Simulation summary

According to LDA on r²SCAN+rVV10 geometries, a vacuum-separated Hf₀.₅Zr₀.₅O₂ (101) slab containing 16 cation planes and constructed from the non-centrosymmetric orthorhombic structure (space group Pca2_1) (polar axis c, Hf and Zr in alternate planes, bare) (remark: not checked against measurements; it may have no barrier to the lower form; only metastable) has a vacuum level (VL) offset of the +P face with respect to the −P face of -3.67 eV.